Computed values

monoclinic Bi5CuS8 in C2, no. 5 | HSE06 | theoretical E_gap 0.75 eV
orthorhombic Ta2SbS10 in P21212, no. 18 | r2SCAN+D4 | theoretical E_gap 0.85 eV
Co5B2P in I4/mcm | r2SCAN | theoretical E_gap 0.00 eV
InAsTe3 in P21/c | HSE06 | theoretical E_gap 1.28 eV
orthorhombic In5As3S3 in Pmm2, no. 25 | HSE06 | theoretical E_gap 1.00 eV
GaAlN2 in Pna21 | G0W0 with spin-orbit coupling | theoretical E_gap 4.94 eV
CaZnFe2Ti4O12 in Immm | r2SCAN+U | theoretical E_gap 1.53 eV
MgGaAlSe4 in I-4 | HSE06 | theoretical E_gap 3.27 eV